Compound & Case & Theory & Remark & Result \\
\hline
SiMe3F adsorbed on bare α-Al2O3(0001) & molecular adsorbate, areal density 0.73 nm⁻² & r2SCAN+rVV10 & not checked against measurements; at best metastable, as a reacted form is lower in r2SCAN+rVV10 & energy of adsorption, negative when adsorption is favorable -1.39 eV \\
Ir(acac)3* on Ir(111) with 15.5 Si* per nm² & 1.61 nm² cell, acac: acetylacetonate & RPBE//rev-vdW-DF2 & the same calculation in rev-vdW-DF2 missed its lab check on clean surfaces & Ead (negative = bound) 0.25 eV \\
atomic F adsorbed on bare Si(111), with adatoms and rest atoms (2×2) & surface coverage 0.65 /nm² & HSE06-D3//r2SCAN+rVV10 & the same calculation in r2SCAN+rVV10 missed its lab check; the gap nearly closes, so it's sensitive to the cell and method & energy of adsorption, negative when adsorption is favorable -5.43 eV; E_ads (vs. ½ F2) -4.66 eV \\
HCHO on an initially clean TiO2(101) surface, anatase polymorph & molecular adsorbate, areal density 0.86 nm⁻² & r2SCAN+rVV10 & - & energy of adsorption, negative when adsorption is favorable -1.08 eV \\
N2H4 on the (0001) surface of ruthenium precovered with 5.9 oxygen atoms per nm² & 1.02 nm² surface supercell & RPBE//rev-vdW-DF2 & the same calculation in rev-vdW-DF2 missed its lab check on clean surfaces & Ead (negative = bound) -0.90 eV; adsorption energy penalty vs. the clean surface (positive = weaker binding) -0.12 eV \\
surface-bound CH3C(CH3)O on silicon-terminated C54-TiSi2(111) & - & optB88-vdW//rev-vdW-DF2 & the same calculation in rev-vdW-DF2 missed its lab check & Ead (negative = bound) -1.22 eV; energy of formation from CH4(g), H2O(g) and H2(g) 1.59 eV \\
SiClI3/t-MoSi2(112) (Si-terminated) & - & r2SCAN+rVV10//rev-vdW-DF2 & the same calculation in rev-vdW-DF2 missed its lab check; an adsorbate has partly split & Ead (negative = bound) -1.88 eV; E_f (vs. HCl(g), SiH4(g), HI(g), H2(g)) -4.74 eV \\
SiH3OC(CF3)(CHC(CF3)(O)) adsorbate on Rh(211) & - & RPBE//rev-vdW-DF2 & the same calculation in rev-vdW-DF2 missed its lab check; some starts fell apart, so it may be short-lived & Ead (negative = bound) -0.46 eV; ΔE_form against gas-phase H2O, CH4, SiH4, HF and H2 10.86 eV \\
atomic H adsorbed on chlorinated monoclinic HfO2(-111), with 2.3 terminal Cl and 6.9 bridging Cl per nm² & surface coverage 0.76 /nm² & ωB97M-V//r2SCAN+rVV10 & not checked against measurements & energy of adsorption, negative when adsorption is favorable -0.58 eV; E_ads (vs. ½ H2) 1.78 eV \\
CH3 bound to the Si-terminated (210) face of TiSi (unit cell with b < c < a) & - & rev-vdW-DF2 & this method missed its lab check & Ead (negative = bound) -2.07 eV; E_f (vs. CH4(g), H2(g)) 0.39 eV \\
adsorbed B2H6 on an unsupported MoS2 monolayer & molecular adsorbate, areal density 0.72 nm⁻² & ωB97M-V//r2SCAN+rVV10 & not checked against measurements & energy of adsorption, negative when adsorption is favorable -0.27 eV \\
EtSH adsorbed on α-cristobalite SiO2(101) with 4.9 F per nm² & coverage 0.61 per nm², intact & rev-vdW-DF2//r2SCAN+rVV10 & not checked against measurements & energy of adsorption, negative when adsorption is favorable -0.32 eV \\
Ta(NMe2)5 adsorbed on TiN(111), with a full layer of NH in the places of the next N & molecular adsorbate, areal density 0.68 nm⁻² & rev-vdW-DF2 & not checked against measurements; an idealized termination & energy of adsorption, negative when adsorption is favorable -0.69 eV \\
Si2Cl6 on a (2×1)-O overlayer at threefold hollows on Mo(110), θ_O = 1/2 ML & molecular adsorbate, areal density 0.89 nm⁻² & vdW-DF2 & not checked against measurements; at best metastable, as a reacted form is lower in r2SCAN+rVV10 & energy of adsorption, negative when adsorption is favorable -0.60 eV \\
Al(C2H5)I2 adsorbed on Al-terminated θ-CuAl2(001) & - & optB88-vdW//rev-vdW-DF2 & the same calculation in rev-vdW-DF2 missed its lab check & Ead (negative = bound) -2.10 eV; formation energy taking Al(s), CH4(g), HI(g) and H2(g) as the reference states -2.86 eV \\
adsorbed SiF2I2 on Si-terminated NiSi2(111) & - & optB88-vdW//rev-vdW-DF2 & the same calculation in rev-vdW-DF2 missed its lab check & Ead (negative = bound) -0.61 eV; E_f (vs. HF(g), SiH4(g), HI(g), H2(g)) -4.50 eV \\
distorted cubic TaN(100), bare, with adsorbed COS & molecular adsorbate, areal density 0.65 nm⁻² & r2SCAN+rVV10 & this method missed its lab check; the thin slab distorts; the surface is metastable, as it has a lower form; a bond of the surface opens & energy of adsorption, negative when adsorption is favorable -2.81 eV \\
adsorbed HCl on an unsupported WS2 monolayer & molecular adsorbate, areal density 0.72 nm⁻² & ωB97M-V//r2SCAN+rVV10 & not checked against measurements & energy of adsorption, negative when adsorption is favorable -0.16 eV \\
adsorbed CH3CCC(CH3)O on Al-terminated RuAl(100) & - & r2SCAN+rVV10//rev-vdW-DF2 & the same calculation in rev-vdW-DF2 missed its lab check & Ead (negative = bound) -2.92 eV; energy of formation from CH4(g), H2O(g) and H2(g) 5.38 eV \\
adsorbed RuO4 on a bare monoclinic WO3 (001) surface & molecular adsorbate, areal density 0.92 nm⁻² & RPBE-D3//r2SCAN+rVV10 & not checked against measurements & energy of adsorption, negative when adsorption is favorable -0.66 eV \\
MoCl5 adsorbate on an a-Si2N2O slab (areal densities in nm⁻²: NH2 = 1.7, OH = 3.4, NH = 3.4) & molecular adsorbate, areal density 0.85 nm⁻² & HSE06-D3//r2SCAN+rVV10 & not checked against measurements; one small patch, and a learned potential made the glass; the surface is metastable, as it has a lower form; a bond of the surface opens & energy of adsorption, negative when adsorption is favorable -1.68 eV \\
Si(nPr)Cl3 adsorbed on Co(0001), with a full layer of H in fcc hollows & molecular adsorbate, areal density 1.19 nm⁻² & rev-vdW-DF2 & not checked against measurements & energy of adsorption, negative when adsorption is favorable -0.55 eV \\
adsorbed Al(CH3)3 on NiAl(110) (mixed Al/Ni termination, CH3 precoverage 7.5 nm⁻²) & 0.94 nm² surface supercell & rev-vdW-DF2 & this method missed its lab check on clean surfaces & Ead (negative = bound) -0.59 eV \\
PF3 adsorption complex on clean Cu(111) & molecular adsorbate, areal density 1.14 nm⁻² & rev-vdW-DF2 & the same calculation in r2SCAN+rVV10 missed its lab check & energy of adsorption, negative when adsorption is favorable -0.69 eV \\
H2S adsorbed on fluorinated hexagonal La2O3(0001), with 15.0 F per nm² & molecular adsorbate, areal density 0.83 nm⁻² & ωB97M-V//r2SCAN+rVV10 & not checked against measurements; one of several forms of this termination; the surface is metastable, as it has a lower form & energy of adsorption, negative when adsorption is favorable -0.51 eV \\
SiH4 adsorbate on 4H-SiC(000-1) with a complete C–H termination layer & molecular adsorbate, areal density 1.02 nm⁻² & ωB97M-V//r2SCAN+rVV10 & not checked against measurements & energy of adsorption, negative when adsorption is favorable -0.21 eV \\
adsorbed CH3I on Al/Rh-terminated RhAl(110) & - & RPBE//rev-vdW-DF2 & the same calculation in rev-vdW-DF2 missed its lab check & Ead (negative = bound) -0.28 eV; energy of formation from CH4(g), HI(g) and H2(g) 0.46 eV \\
adsorbed MoCl5 on β-Si3N4(0001) with surface densities of 6.0 nm⁻² OH and 6.0 nm⁻² NH & molecular adsorbate, areal density 0.67 nm⁻² & r2SCAN+rVV10 & not checked against measurements; the surface is metastable, as it has a lower form; a bond of the surface opens & energy of adsorption, negative when adsorption is favorable -1.49 eV \\
HfCl4 adsorbed on Si0.5Ge0.5(100)-(2×1), with one H on each dimer atom & coverage 0.82 per nm², intact & ωB97M-V//r2SCAN+rVV10 & not checked against measurements; one random arrangement of the alloy & energy of adsorption, negative when adsorption is favorable -0.63 eV \\
adsorbed AlCl3 on Al/Co-terminated CoAl(110) & - & RPBE//rev-vdW-DF2 & the same calculation in rev-vdW-DF2 missed its lab check; some starts fell apart, so it may be short-lived & Ead (negative = bound) -0.97 eV; formation energy referenced to solid Al and gas-phase HCl and H2 -3.86 eV \\
AlMe3 adsorbed on InP(100)-(2×2), ending in P dimers with one H each & molecular adsorbate, areal density 0.72 nm⁻² & HSE06-D3//r2SCAN+rVV10 & not checked against measurements; counts from the monomer, though the vapour can be largely dimers; at best metastable, as a reacted form is lower in r2SCAN+rVV10 & energy of adsorption, negative when adsorption is favorable -1.28 eV \\